1. Zr2TiC (P-6m2), P_C center, 1 in 8: MS-B86bl (remark: doubtful: it includes the strain energy of another functional's geometry) substitution energy 0.24 eV
2. Mg2YBiO6 (R3), Y_Mg^0 center (site 1 of 2), 40-atom cell, from the pure elements: DFT (r2SCAN) formation enthalpy -1.81 eV
3. ZrSe2 (zirconium diselenide) (R-3m), ultrathin sheet, 1 layer: r2SCAN+D3(BJ) average electron effective mass 0.41 m_e
4. MnPt2Al (P4/mmm): DFT-PBEsol (remark: not the ground state) frequency of the lowest Γ-point optical mode (negative values denote imaginary frequencies) 73.55 1/cm
5. PdW15 (Cmmm), middle pair: HISS mean density of states in a window of roughly ±0.4 eV centred on E_F 0.341 states/eV per atom
6. corundum-type vanadium(III) oxide, H_O center, 1 in 24: DFT (r2SCAN) lattice parameter a 4.979 angstrom, unit cell dimension c 13.96 angstrom, average of the 4 shortest interatomic distances from the doping site 2.039 angstrom, per-atom volume change ΔV/V_0 0.182 %
7. Ti2HgCl4 (C2/m), Br_Cl center (site 2 of 2), 6.25% Br: r2SCAN+D3(BJ) (remark: doubtful: the cells may differ in a second way, such as a distortion that only some of them made, so their differences needn't come from the stated change) b-axis length 3.223 angstrom
8. Ag2Cu3Al2 (R3m), v_Cu^0 center (next to 3 Al and 9 Cu), 28-atom cell, from the pure elements: r2SCAN+D3(BJ)-ATM formation enthalpy 1.16 eV
9. TiNbV (P4/nmm), (110) facet, 4.5 Å film: HSE12s mean density of states in a window of roughly ±0.2 eV centred on E_F 1.234 states/eV per atom
10. Fe9S8 (Fm-3m): SOGGA (remark: doubtful) net magnetic moment μ 0.48 μB per atom
11. B3PAsSb (Cm), (010) facet, 8.5 Å film: HISS+SOC EA 4.37 eV
12. Cs3ReO4 (I-42m), (100) facet, 10.1 Å film: hybrid DFT (HSE06) EA 1.76 eV
13. Mg5MnS6 (C2/m): DFT-PBEsol formation energy -1.32 eV per atom
14. 1T-tantalum disulfide, Mo_Ta center, 1 in 9: rVV10 (remark: doubtful: a reported test of magnetic order or of stability may not show what is said of it) mean density of states in a window of roughly ±0.4 eV centred on E_F 0.375 states/eV per atom
15. LaZrGe (P4/nmm), v_Zr^0 center, 24-atom cell, from the pure elements: SCAN+rVV10 (remark: doubtful: it includes the strain energy of another functional's geometry) formation enthalpy 1.76 eV
16. CaPdAuAl2 (Fmm2): PET-MAD-S 1.6 (machine-learned potential) K_0 85 GPa
17. LaIr4Se8 (R-3m), Br_Se center (site 1 of 2), 1 in 16: DFT-PBEsol mean density of states in a window of roughly ±0.4 eV centred on E_F 0.306 states/eV per atom
18. Ti2TaZn6 (P6/mmm): PET-MAD-S 1.6 (machine-learned potential) second-order elastic constant C44 58.62 GPa, Poisson's ratio (Voigt–Reuss–Hill average) 0.266, polycrystalline longitudinal sound velocity 4.702 km/s, S-wave velocity of the polycrystalline material 2.656 km/s, Debye temperature from elastic constants 357.6 K
19. HfTiInN (P-3m1): HSE12 mean density of states in a window of roughly ±0.2 eV centred on E_F 0.287 states/eV per atom
20. Tl8Ga (C2/m): DFT (r2SCAN) mean density of states in a window of roughly ±0.4 eV centred on E_F 0.465 states/eV per atom
21. Ge3Si2C (P3m1): hybrid DFT (HSE06) calculated E_gap 0.00 eV
22. MgF2 (Pbcn), Ag substituting for Mg, 1 in 8: AM05 (remark: doubtful: it includes the strain energy of another functional's geometry) substitution energy 8.00 eV
23. Rh4Ni3Ge (I4/mmm), (100) facet, 5.7 Å film: DFT-PBEsol mean density of states in a window of roughly ±0.2 eV centred on E_F 1.704 states/eV per atom, spin polarization around the Fermi energy -19.59 %, highest spin moment of any atom 0.631 Bohr magnetons
24. Cs2Sn2Cl5I (Amm2), Te substituting for Cl (site 1 of 3), 1 in 20: DFT (r2SCAN) lattice parameter a 5.575 angstrom, b-axis length 11.81 angstrom, unit cell dimension c 11.40 angstrom, average of the 2 shortest interatomic distances from the doping site 2.871 angstrom, per-atom volume change ΔV/V_0 -0.884 %
25. Ti3S (Cmcm), (010) facet, 9.2 Å film: WC mean density of states in a window of roughly ±0.2 eV centred on E_F 1.088 states/eV per atom
26. ordered Ta0.375Nb0.625 (Im-3m): SOGGA mean density of states in a window of roughly ±0.4 eV centred on E_F 1.366 states/eV per atom
27. K2Cd3SnP4 (Cm), (010) facet, 8.6 Å film: optB88-vdW EA 3.80 eV
28. ordered Cs2AuAs0.5Sb0.5 (Amm2), Si_Sb center, 1 in 4: DD-r2SCANH calculated widest DOS gap near the Fermi level E_F 1.314 eV, calculated occupied-unoccupied gap 1.314 eV, total spin magnetic moment of the cell 1 Bohr magnetons, highest spin moment of any atom 0.236 Bohr magnetons
29. Be6Mn8Si6O24SeS (P23): HISS (remark: not the ground state) average electron effective mass 0.44 m_e
30. ThNAt (P4/nmm), Ge_N center, 1 in 8: HSE06+D3(BJ) calculated widest DOS gap near the Fermi level E_F 1.326 eV, calculated occupied-unoccupied gap 0.000 eV, total spin magnetic moment of the cell 1 Bohr magnetons, highest spin moment of any atom 0.312 Bohr magnetons
31. ordered TiS1.5Se0.5 (Pm): rev-vdW-DF2 calculated E_gap 0.00 eV
32. YFePdSi2 (I-4m2), v_Fe^0 center, 25-atom cell: hybrid DFT (HSE06) mean density of states in a window of roughly ±0.4 eV centred on E_F 0.285 states/eV per atom